Calculated properties

Q: What does HSE06 with spin–orbit coupling give for Y₂AgP₂O (C2/m)?
A: The undoped Seebeck coefficient (300 K) is -37 μV/K, the undoped Seebeck coefficient (600 K) is -17 μV/K and the undoped Seebeck coefficient (900 K) is -6 μV/K.

Task: estimate the r2SCAN with spin–orbit coupling result for Cu₂HgGeTeS₃ (Cm) (remark: The undoped crystal's own electrons and holes change the coefficient by 10 μV/K or more up to 10¹⁸ per cm³ at 300 K, up to 10¹⁹ at 600 K and up to 10²⁰ at 900 K, and the second set's often at heavier doping and lower temperature too. Those values, of which some even have their sign reversed, hang on the gap, and on giving electrons and holes the same relaxation time. r2SCAN usually makes a gap too narrow. HSE06 gives these bands a gap of 0.80 eV).
Answer: undoped Seebeck coefficient (third, 300 K) -299 μV/K, undoped Seebeck coefficient (third, 600 K) -198 μV/K and undoped Seebeck coefficient (third, 900 K) -148 μV/K

Q: What does HSE06 with spin–orbit coupling give for CaCd₂Sb₂ (P3̄m1)?
A: The undoped Seebeck coefficient (300 K) is -246 μV/K, the undoped Seebeck coefficient (600 K) is -203 μV/K and the undoped Seebeck coefficient (900 K) is -152 μV/K.

Q: What does HSE06 with spin–orbit coupling give for Ba4SbPO (I4mm)?
A: The undoped Seebeck coefficient (600 K) is -180 μV/K and the undoped Seebeck coefficient (900 K) is -175 μV/K.

Q: What does r2SCAN with spin–orbit coupling give for Ag2Te4O11 (P-1) (remark: The holes are so heavy that they may hop rather than move in bands, which the calculation assumes)?
A: The undoped Seebeck coefficient (best conducting, 900 K) is -915 μV/K, the undoped Seebeck coefficient (second, 900 K) is -976 μV/K and the undoped Seebeck coefficient (third, 900 K) is -825 μV/K.

Task: estimate the HSE06 with spin–orbit coupling result for Na₂AgSb (Cmcm).
Answer: undoped Seebeck coefficient (600 K) -211 μV/K and undoped Seebeck coefficient (900 K) -215 μV/K

Task: estimate the r2SCAN with spin–orbit coupling result for chalcopyrite AgInTe₂ (remark: The undoped crystal's own electrons and holes change the coefficient by 10 μV/K or more up to 10¹⁸ per cm³ at 600 K and up to 10¹⁹ at 900 K, and the second set's often at heavier doping and lower temperature too. Those values, of which some even have their sign reversed, hang on the gap, and on giving electrons and holes the same relaxation time. r2SCAN usually makes a gap too narrow. HSE06 gives these bands a gap of 0.79 eV).
Answer: undoped Seebeck coefficient (a, 300 K) -541 μV/K, undoped Seebeck coefficient (a, 600 K) -260 μV/K, undoped Seebeck coefficient (a, 900 K) -170 μV/K, undoped Seebeck coefficient (c, 300 K) -478 μV/K, undoped Seebeck coefficient (c, 600 K) -254 μV/K and undoped Seebeck coefficient (c, 900 K) -166 μV/K

Q: What does r2SCAN with spin–orbit coupling give for Ag2SnSe3 (Imm2) (remark: The undoped crystal's own electrons and holes change the coefficient by 10 μV/K or more up to 10²⁰ per cm³ at 300 K, up to 10²⁰ at 600 K and up to 10²⁰ at 900 K, and the second set's often at heavier doping and lower temperature too. Those values, of which some even have their sign reversed, hang on the overlap, and on giving electrons and holes the same relaxation time. r2SCAN can close a real gap)?
A: The undoped Seebeck coefficient (a, 300 K) is 31 μV/K, the undoped Seebeck coefficient (a, 600 K) is 7 μV/K, the undoped Seebeck coefficient (a, 900 K) is -25 μV/K, the undoped Seebeck coefficient (b, 300 K) is -99 μV/K, the undoped Seebeck coefficient (b, 600 K) is -114 μV/K and the undoped Seebeck coefficient (b, 900 K) is -108 μV/K.

Task: estimate the r2SCAN with spin–orbit coupling result for ZnMoN₂ (P6₃/mmc) (remark: The undoped crystal's own electrons and holes change the coefficient by 10 μV/K or more up to 10¹⁹ per cm³ at 600 K and up to 10¹⁹ at 900 K, and the second set's often at heavier doping and lower temperature too. Those values, of which some even have their sign reversed, hang on the gap, and on giving electrons and holes the same relaxation time. r2SCAN usually makes a gap too narrow. HSE06 gives these bands a gap of 0.98 eV).
Answer: undoped Seebeck coefficient (300 K) -214 μV/K, undoped Seebeck coefficient (600 K) -146 μV/K and undoped Seebeck coefficient (900 K) -114 μV/K

Task: estimate the r2SCAN with spin–orbit coupling result for SrCaZnBi₂ (Cmc2₁) (remark: The undoped crystal's own electrons and holes change the coefficient by 10 μV/K or more up to 10¹⁹ per cm³ at 300 K, up to 10²⁰ at 600 K and up to 10²⁰ at 900 K, and the second set's often at heavier doping and lower temperature too. Those values, of which some even have their sign reversed, hang on the overlap, and on giving electrons and holes the same relaxation time. r2SCAN can close a real gap. HSE06 gives these bands no gap).
Answer: undoped Seebeck coefficient (300 K) -9 μV/K, undoped Seebeck coefficient (600 K) -17 μV/K and undoped Seebeck coefficient (900 K) -22 μV/K

Task: estimate the r2SCAN with spin–orbit coupling result for AgCd2GaSe4 (Pm) (remark: The undoped crystal's own electrons and holes change the coefficient by 10 μV/K or more up to 10²⁰ per cm³ at 300 K, up to 10²⁰ at 600 K and up to 10²⁰ at 900 K, and the second set's often at heavier doping and lower temperature too. Those values, of which some even have their sign reversed, hang on the gap, and on giving electrons and holes the same relaxation time. r2SCAN usually makes a gap too narrow. HSE06 gives these bands a gap of 0.02 eV).
Answer: undoped Seebeck coefficient (300 K) 13 μV/K, undoped Seebeck coefficient (600 K) -3 μV/K and undoped Seebeck coefficient (900 K) -14 μV/K

Q: What does r2SCAN with spin–orbit coupling give for SnGe₃S₄ (Pm) (remark: The undoped crystal's own electrons and holes change the coefficient by 10 μV/K or more up to 10¹⁸ per cm³ at 900 K, and the second set's often at heavier doping and lower temperature too. Those values hang on the gap, and on giving electrons and holes the same relaxation time. r2SCAN usually makes a gap too narrow. HSE06 gives these bands a gap of 1.45 eV)?
A: The undoped Seebeck coefficient (best conducting, 600 K) is -418 μV/K, the undoped Seebeck coefficient (best conducting, 900 K) is -362 μV/K, the undoped Seebeck coefficient (second, 600 K) is -642 μV/K, the undoped Seebeck coefficient (second, 900 K) is -480 μV/K, the undoped Seebeck coefficient (third, 600 K) is 285 μV/K and the undoped Seebeck coefficient (third, 900 K) is 161 μV/K.